First-principles data

compound; case; theory; remark; result
barium stannate (110) (Pm3̄m)/AlWO₄(201̄) (C2/m) heterojunction; -; r2SCAN+rVV10 with HSE06 band edges; -; "valence-band edge of BaSnO₃ above that of AlWO₄ -0.65 eV; conduction-band edge of BaSnO₃ above that of AlWO₄ -0.39 eV"
diplatinum silicide (112) (I4/mmm)/RbAgO(100) (I4/mmm) interface; -; r2SCAN+rVV10 with HSE06 band edges; this method failed a lab check: a barrier's change between two metals on one substrate; "n-type SBH 1.75 eV; p-type SBH 1.13 eV"
P63/mmc Zr2InN(0001) on Cmc21 Bi2SiO5(100); -; r2SCAN+rVV10; -; "d_min (film–substrate) 2.05 angstrom; dipole-induced potential shift at the interface -1.11 eV"
LaPd₃(110) (Pm3̄m)/lanthanum oxytelluride (103) (I4/mmm); -; r2SCAN+rVV10; -; "d_min (film–substrate) 2.13 angstrom; dipole-induced potential shift at the interface 1.20 eV"
Ta₃B₂(110) (P4/mbm)/tin disulfide (0001) (P3̄m1); -; r2SCAN+rVV10; -; "d_min (film–substrate) 2.42 angstrom; dipole-induced potential shift at the interface -0.90 eV"
HfSi on amorphous HfSiO4; -; r2SCAN with HSE06 band edges; "a learned potential made the glass; doubtful"; p-type SBH 4.781 eV
cadmium germanium arsenide (101) (I4̄2d)/silver indium selenide (101) (I4̄2d), lattice match 2; -; r2SCAN+rVV10; -; "work of separation W_sep 0.68 J/m²; closest approach of atoms across the junction 2.58 angstrom; dipole-induced energy shift at the interface -0.10 eV"
pentavanadium trisilicide (110) (I4/mcm)/silver(110) (Fm3̄m); -; r2SCAN+rVV10; -; "ideal work of separation 2.48 J/m²; d_min (film–substrate) 2.47 angstrom; work function of V₅Si₃ minus that of Ag -0.14 eV"
crystalline Hf3NbN4 on amorphous HfO2; -; DFT-r2SCAN; a learned potential made the glass; "Φ_m of the separated electrode 2.722 eV; unrelaxed work of adhesion 2.599 J/m²"
CaCd₂As₂(101̄1) (P3̄m1)/gold(I) iodide (001) (P4₂/ncm) heterojunction; -; r2SCAN+rVV10 with HSE06 band edges; -; "valence-band edge of CaCd₂As₂ above that of AuI 1.25 eV; conduction-band edge of CaCd₂As₂ above that of AuI 0.05 eV"
ruthenium dioxide (101) (P4₂/mnm)/molybdenum diselenide (0001) (P6₃/mmc); -; r2SCAN+rVV10; this method failed a lab check: work of separation; ideal work of separation 0.37 J/m²
indium monoselenide (0001) (P6₃/mmc)/gallium arsenide (111)B (F4̄3m) heterojunction; -; r2SCAN+rVV10 with HSE06 band edges; -; "valence-band edge of InSe above that of GaAs -1.38 eV; conduction-band edge of InSe above that of GaAs -1.57 eV"
TbMg(100) (Pm3̄m)/molybdenum trioxide (100) (Pnma) interface; -; r2SCAN+rVV10 with HSE06 band edges; "this method failed a lab check: a barrier's change between two metals on one substrate; 4f levels left out"; "n-type SBH 0.06 eV; p-type SBH 3.15 eV"
cadmium telluride (110) (F4̄3m)/CdZnTe₂(100) (P4̄m2) [zincblende (110)] heterojunction; -; r2SCAN+rVV10; not checked against measurements; "valence-band edge of CdTe above that of CdZnTe₂ -0.09 eV; conduction-band edge of CdTe above that of CdZnTe₂ -0.28 eV"
alumina/crystalline VW interface; -; DFT-r2SCAN; "a learned potential made the glass; this method failed its lab check"; effective work function 4.268 eV
I4/mmm Ba4As2O(001) on Aea2 Si2CN4(100); -; r2SCAN+rVV10 with HSE06 band edges; -; "valence-band edge of Ba₄As₂O above that of Si₂CN₄ 2.85 eV; conduction-band edge of Ba₄As₂O above that of Si₂CN₄ -1.79 eV"
strontium zirconate (100) (Pm3̄m)/Ag₂BaGeS₄(001) (I4̄2m) heterojunction; -; r2SCAN+rVV10 with HSE06 band edges; -; "valence-band edge of SrZrO₃ above that of Ag₂BaGeS₄ -2.53 eV; conduction-band edge of SrZrO₃ above that of Ag₂BaGeS₄ 0.69 eV"
platinum(111) on top of osmium dioxide (110); -; r2SCAN+rVV10; -; "ideal work of separation 2.01 J/m²; work of adhesion (limited to the metal's work of cohesion) 2.01 J/m²; contact angle θ 93 °; equilibrium interfacial distance d_0 1.76 angstrom"
copper gallium diselenide (110) (I4̄2d)/AlGaAs₂(112) (P4̄m2) [zincblende (110)] heterojunction, lattice match 2; -; r2SCAN+rVV10 with HSE06 band edges; not checked against measurements; "valence-band edge of CuGaSe₂ above that of AlGaAs₂ -0.08 eV; conduction-band edge of CuGaSe₂ above that of AlGaAs₂ -0.46 eV"
Ru₂Si(100) (Pnma)/zinc sulfide (101̄0) (P6₃mc) [4H polytype]; -; r2SCAN+rVV10; this method failed a lab check: work of separation; ideal work of separation 1.95 J/m²
(101)-oriented TiSi contact on (001)-oriented silicon, with tellurium substituted for silicon at the interface; 1.69×10¹⁴ per cm²; DFT-HSE06; "a nearly equal site gives another shift; a lone dopant may differ; an idealized interface; the same calculation in r2SCAN failed its lab check"; "dopant energy at the interface relative to that in bulk TiSi -1.61 eV; partition energy in TiSi relative to Si 0.20 eV; electron barrier change due to interface doping, Φ_Bn(doped) − Φ_Bn(clean) -0.04 eV"
alumina/In₃W interface; -; DFT-r2SCAN; a learned potential made the glass; "Φ_m of the separated electrode 4.031 eV; unrelaxed work of adhesion 0.433 J/m²"
Cd0.5625Mg0.4375Te/Hg0.5Cd0.5Se0.1875Te0.8125 on CdTe(001); -; HSE06 + SOC; -; "conduction-band edge of Hg₀.₅Cd₀.₅Se₀.₁₈₇₅Te₀.₈₁₂₅ above that of Cd₀.₅₆₂₅Mg₀.₄₃₇₅Te -1.146 eV; valence-band edge of Cd₀.₅₆₂₅Mg₀.₄₃₇₅Te above that of Hg₀.₅Cd₀.₅Se₀.₁₈₇₅Te₀.₈₁₂₅ -0.473 eV; computed energy gap of Cd₀.₅₆₂₅Mg₀.₄₃₇₅Te 1.941 eV; computed energy gap of Hg₀.₅Cd₀.₅Se₀.₁₈₇₅Te₀.₈₁₂₅ 0.322 eV"
diamond(100)/ZrCr₂ interface; -; r2SCAN with HSE06 band edges; this method failed its lab check; "n-type SBH 3.79 eV; p-type SBH 1.51 eV"